1. amorphous Ga-Zn oxide (Ga:Zn = 2:1), Ga atom (bonded to 4 O; 3.90 Å from the defect) at an O vacancy (charge 0; the missing O was bonded to 2 Ga and 1 Zn; nearest metals Ga at 1.4 Å, Zn at 1.7 Å, Ga at 1.8 Å, Zn at 3.3 Å and Ga at 3.5 Å): r²SCAN (remark: not checked against measurements; a learned potential made the glass; with the core hole its sign may differ) initial-state Ga 1s binding-energy shift (relative to its element's mean in the defect-free film) 0.03 eV, initial-state Ga 1s binding-energy shift (relative to the same atom without the defect) -0.03 eV